Calculated properties

At the r2SCAN level, the (11-20) surface plane of HfZrSbAs (space group P-6m2) (9.7-Å-thick slab) shows a theoretical E_gap of 0.00 eV.